formula	case	functional	remark	ε(+1/0) − E_VBM, Si [eV]
N on Si's site near the interface of SiO2 on Si(001) (model 2)	0.8 Å into the amorphous SiO2 from interface 1	HSE06	one site in one model; one charge is only metastable; includes a wider rearrangement of the stack; its rebonding leaves an atom further out short of a bond; its depth differs with its charge; this method missed its lab check	1.74